Simulation summary

[HSE06] GaAs, Fe in an interstitial position, charge +1, spin 3/2, about C3v symmetry, nucleus: As with 4 Ga at 2.39 to 2.46 Å, 5.01 Å from the atom with the most spin: quadrupole coupling constant e²qQ/h of ⁷⁵As = 36.4 MHz, electric field gradient asymmetry parameter = 0.00, Voronoi atomic spin population ρ = 0.004 electrons, PAW-sphere s spin population of the atom = 0.001 electrons, p-orbital spin population in the atom's PAW sphere = 0.003 electrons
[rev-vdW-DF2] Ru(acac)2(CO)2 adsorbed on Ru(10-15) precovered with 8.9 H per nm², 1.69 nm² cell, acac: acetylacetonate (remark: this method missed its lab check on clean surfaces): binding energy to the surface (negative if bound) = -2.57 eV
[LAK on r2SCAN geometries] amorphous multicomponent oxide with In, Ga and Zn cations in a mole ratio of 1:3:2, Zn atom (bonded to 4 O; 3.35 Å from the defect) at an O vacancy (charge +2; the missing O was bonded to 1 In, 1 Ga and 2 Zn; nearest metals Ga at 1.9 Å, Zn at 2.3 Å, Zn at 2.3 Å, In at 2.8 Å and Zn at 3.4 Å) (remark: such values missed their lab check; a learned potential made the glass): ⁶⁷Zn quadrupole coupling C_Q (eQV_zz/h) = -15.8 MHz
[rev-vdW-DF2] Ni-terminated δ-Ni₂Si(100) (axes b < a < c) precovered with 13.4 Si per nm² with adsorbed atomic Cl, 1.05 nm² cell (remark: the surface itself rearranges): closest Cl(ads)–Si(surf) contact = 2.09 Å
[HSE06] interstitial H near the interface of Al2SiO5 on GaN(0001), 0.3 Å into the GaN from interface 2, the N face, (000-1), of GaN against Al2SiO5, bonded to 1 N at charge +1, bonded to 1 Si at charge -1, Fermi level at the VBM of GaN, against H2 molecules (remark: one site in one model; the H stays a proton, with its electrons on the stack's own atoms; not checked against measurements): formation energy, charge state 0 = 1.73 eV
[LDA] a bilayer of GaSe-type Ga2SeTe (Se-Ga-Ga-Te from the bottom) on ZrSe2 midway between AbC AbbA and AbC BccB stacking, sites lettered from the bottom, anions in capitals, strained to a common lattice (remark: not checked against measurements; rough, as the gap is nearly or fully closed): energy relative to AbC AbbA stacking = 34.94 meV per unit cell, interlayer spacing d (between the facing atomic planes) = 3.082 Å, Δφ (electrostatic potential in vacuum, above minus below) = 512.8 mV
[r²SCAN] Ta2C (P-3m1), N trapped at a vacancy of Ta, N next to 5 Ta and 1 C, host C displaced off the lattice sites, including the vacancy's formation, N taken from NH3 with release of H2, removed Ta referred to the pure element (remark: not checked against measurements): solution energy without ZPE correction = 3.96 eV, ZPE-corrected solution energy = 3.55 eV
[r2SCAN on r2SCAN+rVV10 geometries] (010) 180° domain wall in orthorhombic Pca21 Hf₀.₈₀₆Ti₀.₁₉₄O₂, with the tetragonal pattern kept and the polar layers in register, one random arrangement of 216 sites (remark: not checked against measurements): domain wall energy = 205 mJ/m², mean barrier for the wall to move one step, held flat, with oxygen staying in its cation tetrahedron = 47 mJ/m²